{"formula": "C2H2 on an a-SiO2 surface with an OH density of 4.1 nm⁻²", "case": "coverage 0.69 per nm², intact", "xc": "ωB97M-V//r2SCAN+rVV10", "remark": "the same calculation in r2SCAN+rVV10 missed its lab check; one small patch, and a learned potential made the glass; the surface is metastable, as it has a lower form; at best metastable, as a reacted form is lower in r2SCAN+rVV10", "adsorption energy (negative if bound) [eV]": -0.46}